Computed values

In2Ga2ZnCuO8 (Pm), -1% uniaxial strain along [010]; r²SCAN; distance from O to its farthest first-shell neighbor 2.209 Å; average transverse strain 0.392 %
C$_{8}$H$_{8}$O$_{2}$Te$_{2}$ (P$\bar{1}$, triclinic); r²SCAN+D3(BJ); distance from O to its farthest first-shell neighbor 1.242 Å